With LDA, we obtain for tetragonal NbIr2Al [P4/mmm] a mean atomic volume of 14.2 Å³/atom.
With PBEsol, we obtain for NaLi2Sb [Fm-3m] a mean atomic volume of 19.4 Å³/atom.